Calculated properties

According to rSCAN, Ba2YAgO4 in P4/mmm (under 20 GPa) has a calculated band-gap energy of 1.55 eV.
At the r2SCAN level, InAlPSb in P3m1 shows a ΔH_f of -0.33 eV/atom.
At the r2SCAN+D3(BJ) level, VPt2S2Se4 in P-3m1 (without spin polarization) shows a mean atomic volume of 20.2 Å3/atom.
At the r2SCAN+rVV10 level, ZrCrGaC in P3m1 shows a mean atomic volume of 14.3 Å3/atom.
According to PBEsol, V2MoO6 in P-31m (using the Nb2MoO6 cell parameters) has a magnetic moment of 0.44 Bohr magnetons per atom.
According to SevenNet-l3i5 (machine-learned potential), VSi2C3 in Cmc2_1 (Cmc21 configuration, 44% heteroatomic pairs) has a ΔH_f of -0.05 eV/atom.
At the PBEsol level, CsTcBr6 in R-3m shows a mean atomic volume of 33.1 Å3/atom.
According to HSE06, Th2CrSnN2As2 in P-4m2 has a magnetic moment of 0.49 Bohr magnetons per atom.